Calculations on wurtzite AlN with a Sc cation site fraction of 41.7% and every dopant column along c fully occupied (Al28Sc20N48 supercell, cell shape and volume relaxed to zero stress) with LDA yield a longitudinal sound speed along c at open circuit of 8.21 km/s.